Calculated properties

Compound  System  Theory  Remark  Result
amorphous SiO₂ surface with an OH density of 4.1 nm⁻²  reaction O-H* + Hf(OtBu)4 → O-Hf(OtBu)3* + tBuOH (Hf(OtBu)4 = tetrakis(tert-butoxo)hafnium) at a full inhibitor layer of butylphosphonic acid (bound by BuPO3H2 + OH* → PC4H10O3* + H2O; 3.4 per nm²), 1.45 nm² supercell  optB88-vdW//r²SCAN+rVV10  not checked against measurements; crowded by its periodic images; from a constrained structure, not a true saddle; one patch of a glass that a learned potential made; other bonds change too; the slab has a lower form  ΔE‡ (from the adsorbed state) 7.11 eV
C2H4 adsorbed on bare CoSi2(111), ending in a Si-Co-Si trilayer  coverage 0.91 per nm², intact  r²SCAN+rVV10  distant slab atoms move, so it may depend on the cell's size  distortion energy of the surface on adsorption 0.76 eV; E_def(adsorbate) 2.65 eV; adsorbate-surface interaction energy relative to the deformed fragments -4.72 eV; change in nonlocal dispersion energy on adsorption -0.25 eV; ΔZPE_ads 0.06 eV; largest harmonic wavenumber of the adsorbed species 3083 1/cm
(0001) face of β-Si₃N₄ bearing 6.0 NH₂ and 6.0 NH per 100 Å²  reaction N-SiH2(NEt2)* + NH2 → N-SiH(NEt2)* + NH3 (hydrogen abstraction by a radical; following N-H* + SiH2(NEt2)2 → N-SiH2(NEt2)* + HNEt2; the grafted Si is bonded to one NH of the surface), 1.50 nm² supercell  r²SCAN+rVV10  not checked against measurements; no other adsorption site was searched  reactant adsorption energy (negative if bound) -0.26 eV
AlCl on the Al-terminated (110) surface of Al₃Ta  -  optB88-vdW//rev-vdW-DF2  the same calculation in rev-vdW-DF2 missed its lab check on binding energies; some starts fell apart, so it may be short-lived  harmonic Gibbs free energy of adsorption at 10 Pa and 200 °C -0.23 eV; harmonic Gibbs free energy of adsorption at 10 Pa and 300 °C 0.00 eV; harmonic Gibbs free energy of adsorption at 10 Pa and 400 °C 0.23 eV